First-principles data

| Compound | Symmetry | System | Theory | Energy relative to the unstrained structure [meV atom⁻¹] | Uniaxial stress (+ tensile, − compressive) [GPa] |
|---|---|---|---|---|---|
| LiCa2AgBr6 | R3 | +1.5% uniaxial strain along [1-100] | PBEsol | 0.417 | 0.320 |